First-principles data

Crystal	Space group	Method	Reflection dip wavelength λ_dip [nm]	dip reflectance [%]
Ca5ScAg6	Cmmm	DFT (r2SCAN)	720	57
La6Co2Pd	P-31m	r2SCAN+rVV10	570	50